DFT results

* TiSSe (space group No. 186), two-dimensional (2D) nanosheet, layer count 1: optB88-vdW cleavage energy 0.4 J/m²
* SnGeSb4Te8 (space group No. 8), two-dimensional (2D) nanosheet, layer count 1: PBE+D3 cleavage energy 0.5 J/m²
* BiSbSeTe2 (space group No. 10), two-dimensional (2D) nanosheet, layer count 1: r2SCAN+D3(BJ) cleavage energy 0.3 J/m²
* BiSbTe3 (space group R-3m), sheet, 2 layers: r2SCAN+D4 cleavage energy 0.3 J/m²
* GeBiSbTe4 (space group R3m), sheet, 2 layers: r2SCAN+rVV10 (remark: doubtful: it includes the strain energy of another functional's geometry) cleavage energy 0.3 J/m²
* ZrSn3Se8 (space group No. 164), two-dimensional (2D) nanosheet, thickness of 2 layers: PBE+D3(BJ) cleavage energy 0.4 J/m²
* InGaSe2 (space group R3m), sheet, 4 layers: PBE+D3(BJ) cleavage energy 0.3 J/m²
* 2H-MoTe2 (space group P63/mmc), sheet, 2 layers: rev-vdW-DF2 cleavage energy 0.4 J/m²
* α-SnO (space group P4/nmm), sheet, 4 layers: rev-vdW-DF2 cleavage energy 0.4 J/m²
* ordered GaSe0.5S0.5 (space group No. 164), two-dimensional (2D) nanosheet, layer count 1: PBE+D3(BJ) cleavage energy 0.3 J/m²
* ordered As2S1.5Se1.5 (space group No. 8), two-dimensional (2D) nanosheet, thickness of 2 layers: PBE+D3(BJ) cleavage energy 0.5 J/m²
* β-V2O5 (space group P21/m), sheet, 1 layer: PET-MAD-S 1.6+D3(BJ) (machine-learned potential) cleavage energy 0.4 J/m²